SnGeSi6 (P3m1, no. 156) by LDA → average DOS within approximately ±0.2 eV of the Fermi level 0.073 states/eV per atom
Al5AsSb4 (I-4m2, no. 119) by PET-MAD-S 1.6 (machine-learned potential) → C44 39.63 GPa, Poisson's ratio νH in the Hill approximation 0.265, estimated Vickers hardness (empirical correlation) 4.498 GPa, polycrystalline longitudinal elastic wave velocity vl 4.764 km/s, transverse wave speed cT in a polycrystalline solid 2.692 km/s, Debye temperature ΘD from the average sound velocity 293.0 K
Cd3Se2Te (C222) by r²SCAN → formation energy per atom -0.7 eV/atom
Ru2NiAl3 (P4/mmm) by HSE06 → average DOS within approximately ±0.2 eV of the Fermi level 0.295 states/eV per atom
AuRb2Cs3Sb2 (R-3m, no. 166) by GGA-PBEsol → hole effective mass (harmonic mean over directions) 0.869 mₑ, modulus of rigidity (Hill average) 7.05 GPa, isotropic Young's modulus in the Voigt–Reuss–Hill (VRH) scheme 18.37 GPa, C11 29.10 GPa, C12 12.02 GPa
VTa2TiC3 (R3m, no. 160) by SevenNet-0 (machine-learned potential) (remark: without LO-TO splitting) → top zone-centre optical mode 636 cm⁻¹
Ag2ZnSiO4 (I-4) by SevenNet-l3i5 (machine-learned potential) → formation energy per atom -1.4 eV/atom
SnHg2SiP4 (I-4, no. 82) by N12 → formation energy per atom 0.0 eV/atom